First-principles data

Ca8Pd6CuAg (space group Fmm2) by PET-OMAD-S (machine-learned potential) => Hill-averaged shear modulus G<sub>H</sub> 19.89 GPa, VRH Young's modulus 52.42 GPa, frequency of the highest optical mode at Γ in the computed cell 204.6 cm⁻¹, energy of mixing ΔE<sub>mix</sub> (reference states: Ca<sub>4</sub>Pd<sub>3</sub>Cu and Ca<sub>4</sub>Pd<sub>3</sub>Ag, both in space group Pmm2) 1.104 meV per atom, ν<sub>H</sub> 0.318, aggregate compressional wave velocity V<sub>P</sub> 3.814 km s⁻¹
Na2 P1 Rb1 (space group Pmmn, #59) by PBEsol => Hill-averaged shear modulus G<sub>H</sub> 9.80 GPa, VRH Young's modulus 24.71 GPa, ν<sub>H</sub> 0.260, aggregate compressional wave velocity V<sub>P</sub> 3.624 km s⁻¹, polycrystalline transverse sound velocity 2.063 km s⁻¹, Debye characteristic temperature from elastic data 221.5 K